DFT-HSE06 gives a neutral Au$_{Mg}$ center (next to 2 Au, 4 Mg and 6 Pt) in monoclinic AuPt$_{5}$Mg$_{6}$ (P2/m) (24-atom cell, μ$_{i}$ = μ$_{i}$(pure element)) (remark: doubtful: it includes the strain energy of another functional's geometry) a defect formation enthalpy ΔH$_{f}$ of 1.3 eV.
HSE06+D3(BJ) gives a neutral I vacancy in La2PbI2 (P-3m1) (35-atom cell, from the pure elements) (remark: doubtful: it includes the strain energy of another functional's geometry) a defect formation enthalpy ΔH$_{f}$ of 4.1 eV.
DFT-PBEsol predicts that a neutral v$_{B}$ center in orthorhombic Ir$_{2}$SrB$_{2}$ (Fddd) (30-atom cell, μ$_{i}$ = μ$_{i}$(pure element)) has a defect formation enthalpy ΔH$_{f}$ of 2.6 eV.
WC gives a neutral v$_{Te}$ center (site 2 of 2) in rhombohedral TlAsTe$_{2}$ (R3m) (28-atom cell, μ$_{i}$ = μ$_{i}$(pure element)) (remark: doubtful: it includes the strain energy of another functional's geometry) a defect formation enthalpy ΔH$_{f}$ of 1.8 eV.
DFT-PBEsol gives a neutral v$_{Gd}$ center in tetragonal Co$_{2}$GdSi$_{2}$ (I4/mmm) (40-atom cell, μ$_{i}$ = μ$_{i}$(pure element)) a defect formation enthalpy ΔH$_{f}$ of 4.7 eV.
DFT-r2SCAN predicts that a neutral Va$_{Mo}$ center (next to 3 Mo and 11 V) in orthorhombic Mo$_{3}$V$_{13}$ (Amm2) (32-atom cell, Mo-rich growth conditions) has a defect formation enthalpy ΔH$_{f}$ of 3.1 eV.
r2SCAN+rVV10 predicts that a neutral B$_{N}$ center in orthorhombic Ti$_{2}$BN (Cmcm) (32-atom cell, μ$_{i}$ = μ$_{i}$(pure element)) has a defect formation enthalpy ΔH$_{f}$ of 2.8 eV.
DFT-r2SCAN gives a neutral Al$_{Hf}$ center in rhombohedral AlCr$_{3}$Hf$_{2}$ (R$\bar{3}$m) (24-atom cell, μ$_{i}$ = μ$_{i}$(pure element)) a defect formation enthalpy ΔH$_{f}$ of 0.4 eV.
DFT-r2SCAN predicts that a neutral Rh$_{Al}$ center (next to 5 Al) in tetragonal Al$_{6}$RhBa (P4/mmm) (32-atom cell, μ$_{i}$ = μ$_{i}$(pure element)) (remark: doubtful) has a defect formation enthalpy ΔH$_{f}$ of -0.6 eV.
DFT-HSE06 predicts that a neutral Fr vacancy in FrAgS (Cmcm) (24-atom cell, from the pure elements) (remark: doubtful: it includes the strain energy of another functional's geometry) has a defect formation enthalpy ΔH$_{f}$ of 3.1 eV.
r2SCAN+D3(BJ) predicts that a neutral v$_{Si}$ center (site 2 of 2) in monoclinic Y$_{2}$Mg$_{3}$Si$_{3}$N$_{8}$ (Pm) (32-atom cell, μ$_{i}$ = μ$_{i}$(pure element)) (remark: doubtful: it includes the strain energy of another functional's geometry) has a defect formation enthalpy ΔH$_{f}$ of 11.1 eV.
DFT-PBEsol predicts that a neutral O vacancy (site 1 of 2) in RbCO2 (Pbam) (32-atom cell, from the pure elements) has a defect formation enthalpy ΔH$_{f}$ of 5.3 eV.
MACE-MPA-0 (machine-learned potential) predicts that a neutral v$_{B}$ center in hexagonal Co$_{3}$SrB$_{2}$ (P6/mmm) (36-atom cell, μ$_{i}$ = μ$_{i}$(pure element)) has a defect formation enthalpy ΔH$_{f}$ of 1.8 eV.
PET-OMAD-S (machine-learned potential) gives a neutral v$_{Ta}$ center (16-fold site) in rhombohedral Ru$_{7}$Ta$_{6}$ (R$\bar{3}$m) (52-atom cell, Ta-rich growth conditions) a defect formation enthalpy ΔH$_{f}$ of 2.8 eV.
DFT-r2SCAN gives a neutral v$_{O}$ center (next to 1 Fe) in trigonal Bi$_{2}$FeBa$_{3}$O$_{9}$ (P$\bar{3}$m1) (30-atom cell, μ$_{i}$ = μ$_{i}$(pure element)) a defect formation enthalpy ΔH$_{f}$ of 1.5 eV.
DFT-PBEsol predicts that a neutral v$_{Ru}$ center in cubic Ru$_{4}$YLa (F$\bar{4}$3m) (24-atom cell, μ$_{i}$ = μ$_{i}$(pure element)) has a defect formation enthalpy ΔH$_{f}$ of 1.3 eV.